Simulation summary

| Compound | Space group | Functional | Remark | Result |
|---|---|---|---|---|
| LaCuGaAl2 | No. 44 | DFT (r2SCAN) | - | minimum copper–aluminum bond distance d_min 2.43 Å; minimum copper–gallium bond distance d_min 2.48 Å; minimum lanthanum–aluminum bond distance d_min 3.20 Å |
| Ca4SmO(BO3)3 | Cm | r2SCAN shifted to the HSE06 gap | - | index of refraction at 589 nm for light polarized 19° from the c-axis 1.72; index of refraction for b-polarized light (589 nm) 1.73; n (λ = 589 nm, E at 30° to a) 1.75 |
| Cu2MoO4 | No. 70 | DFT (r2SCAN) | - | V/N 15 A^3/atom |
| Sc2AuGe2 | P4/mbm | DFT (r2SCAN) | - | 4p orbital population per Ge atom (occupied states) 3.2; centroid of the occupied Ge 4p PDOS (EF = 0) -3.47 eV |
| Hf2TiAuC | No. 123 | DFT (r2SCAN) | - | DOS at EF 0.36 per eV per atom |
| BaNi2AsP | No. 107 | DFT (r2SCAN) | metallic, and in good metals electrons carry most of the heat | B/G 2.14; P-wave velocity VP 4.44 km/s; vt 2.38 km/s; Debye-averaged speed of sound 2.66 km/s; Debye temperature 296 K; theoretical minimum κL 0.71 W/mK |
| Ca2Ir3O9 | No. 204 | DFT (r2SCAN) | - | V/N 14 A^3/atom |
| ThRu4B4 | No. 142 | DFT (r2SCAN) | - | elastic constant C11 469 GPa; elastic constant C12 146 GPa; elastic constant C13 173 GPa; elastic constant C33 460 GPa; elastic constant C44 147 GPa; elastic constant C66 115 GPa |